{"formula": "BaAg2Se2", "sg": "P-3m1", "case": "carriers: electrons", "xc": "a calculation of masses (PBEsol's bands fitted to HSE06's, without spin-orbit coupling)", "least vertical distance from the electrons' band to the next, near its edge, in HSE06 [eV]": 1.51}
{"formula": "YGeSbO₆", "sg": "P312, no. 149", "case": "carriers: electrons", "xc": "a calculation of masses (PBEsol's bands fitted to HSE06's, without spin-orbit coupling)", "least vertical distance from the electrons' band to the next, near its edge, in HSE06 [eV]": 2.71}